* Pt (Fm-3m, #225), kink in the A step (close-packed, with a square microfacet) on the (111) surface, using the kinked (9 7 13) surface without reconstruction, kink separation 6.9 Å, terraces of width 9.3 Å: DFT (PBEsol) (remark: the same calculation in r2SCAN+rVV10 missed its lab check) formation energy per kink 208 meV, inverse linear density of thermal kinks estimated at 25 °C with no kink–kink interaction 460 nm, inverse linear density of thermal kinks estimated at 200 °C with no kink–kink interaction 23 nm, inverse linear density of thermal kinks estimated at 400 °C with no kink–kink interaction 5.3 nm